Simulation summary

Compound	Symmetry	Case	Theory	Remark	Ionization potential [eV]
monoclinic RuSeTe(001) surface	P2_1/c	film thickness 12.3 Å	GGA-PBEsol	doubtful: this method may have relaxed the cell to another structure than the given one	4.5